Computed values

* Hf1 O8 Ti1 W2 in Cmm2, substitutional hydrogen impurity at the oxygen site (site 1 of 4), dopant: H, 6.25%: rSCAN density of states within about 0.4 eV of the Fermi level 0.330 states/eV per atom
* As1 Ba4 In4 P3 in Pm: SevenNet-0 (machine-learned potential) transverse speed of sound in a polycrystal 1.654 km/s, elastic Debye temperature 173.4 K
* La1 Mg1 Pd1 in P-62m, neutral lanthanum-on-magnesium antisite, supercell size: 27 atoms: hybrid DFT (HSE06) density of states within about 0.4 eV of the Fermi level 0.619 states/eV per atom
* Au1 Ga3 Mg3 Pd2 in P-62m, neutral gold-on-gallium antisite, pure-element reservoirs, 27-atom supercell: hybrid DFT (HSE06) (remark: doubtful: it includes the strain energy of another functional's geometry) defect formation energy 0.1 eV